We ran DFT-LDA on CaCu3Si3GeO12 (R-3) and found that its mean electron effective mass is 4.50 m_e.

When MgCN2 (No. 166) is calculated with DSH, the computed band gap is 6.7 eV.

We ran BEEF-vdW on Mo substituting for Al in gamma-TiAl (P4/mmm) (1 in 16) and found that its density of states within about 0.4 eV of the Fermi level is 0.884 states/eV per atom.

When S substituting for N in Ba3FeN3 (P63/m) (1 in 12) is calculated with BLYP, the density of states within about 0.4 eV of the Fermi level is 0.387 states/eV per atom, the spin polarisation near the Fermi level is 2.36 %, the net spin moment of the cell is 1.062 μB and the largest spin moment on one atom is 1.472 μB.

We ran optB88-vdW on TaIr (No. 51) and found that its density of states within about 0.4 eV of the Fermi level is 0.777 states/eV per atom.

When a Ru-on-In substitution (Ru_In) in fluorite-type AuIn2 (25% Ru-doped) is calculated with MGGAC, the density of states within about 0.4 eV of the Fermi level is 0.673 states/eV per atom.

We ran GGA-PBEsol on a Br-on-S substitution (Br_S) in chalcopyrite CuInS2 (No. 122) (1 in every 16 substituted) and found that its substitution energy is 1.0 eV.

When BaPbHf2O6 (No. 225) is calculated with r2SCAN meta-GGA, the mean electron effective mass is 0.38 m_e.

We ran r2SCAN meta-GGA on Mg4IrCu2 (R-3m) and found that its computed band gap is 0.0 eV.

We ran r²SCAN+rVV10 on WCo2Al (110) (No. 123) (9.6-Å-thick slab) and found that its surface energy is 3.4 J/m2.

When a neutral Pt vacancy (5-fold site) in La2Pt3SnSi4 (P-4m2) (30-atom cell, from the pure elements) is calculated with MACE-MPA-0 (machine-learned potential), the formation energy is 1.4 eV.

When a neutral vacancy on the Hg sublattice (V_Hg) (site 2 of 3) in HgZnSSe (No. 8) (48 atoms/cell) is calculated with r2SCAN meta-GGA, the computed widest gap near the Fermi level is 0.513 eV and the computed gap between filled and empty levels is 0.000 eV.

We ran GGA-PBEsol on CdHgZnSe3 (010) (No. 8) (6.3-Å-thick slab) and found that its surface energy is 0.3 J/m2.

When MgIn4Ga4 (001) (No. 139) (7.1-Å-thick slab) is calculated with GGA-PBEsol (remark: doubtful), the surface energy is 0.4 J/m2.

When Ba2OHI (100) (No. 12) (12.2-Å-thick slab) is calculated with r2SCAN meta-GGA, the electron affinity is 1.2 eV.

We ran HSE06 hybrid DFT on a Pt-on-Co substitution (Pt_Co) (next to 6 Fe and 2 Mn) in MnFe5Co6 (No. 12) (1 in every 12 substituted) and found that its density of states within about 0.4 eV of the Fermi level is 0.140 states/eV per atom, its spin polarisation near the Fermi level is 70.48 %, its net spin moment of the cell is 58.91 μB and its largest spin moment on one atom is 3.719 μB.

When Ti3In (100) (No. 59) (11.8-Å-thick slab) is calculated with optB86b-vdW, the work function is 4.4 eV.

When Ga12Sn3Sb6Te2S (No. 42) is calculated with r2SCAN meta-GGA, the computed band gap is 0.0 eV.

When a neutral Ni vacancy (12-fold site) in HfNi6Si4 (P-6m2) (33-atom cell, from the pure elements) is calculated with GGA-PBEsol, the formation energy is 1.6 eV.

We ran HSE06 hybrid DFT on BaGa4O7 (No. 15) and found that its computed widest gap near the Fermi level is 4.246 eV and its computed gap between filled and empty levels is 4.246 eV.

We ran HSE06 hybrid DFT on Se substituting for Bi in cubic K3Bi (Fm-3m) (1 in 8) (remark: doubtful) and found that its substitution energy is -0.8 eV.

When a neutral vacancy on the Hf sublattice (V_Hf) in Ca3YHf2As6 (No. 12) (36-atom supercell, referenced to the pure elements) is calculated with GGA-PBEsol, the formation energy is 6.2 eV.

When La3NbBi5 (No. 193) is calculated with PET-OMat-S (machine-learned potential), the elastic constant C44 is 26.14 GPa, the highest zone-centre vibration of the computed cell is 148.5 cm⁻¹, the Poisson's ratio (Hill average) is 0.294, the longitudinal speed of sound in a polycrystal is 3.030 km/s, the transverse speed of sound in a polycrystal is 1.638 km/s and the elastic Debye temperature is 174.7 K.

When NaMnCl3 (10-11) (No. 148) (10.8-Å-thick slab) is calculated with HSE03, the ionization energy is 6.8 eV.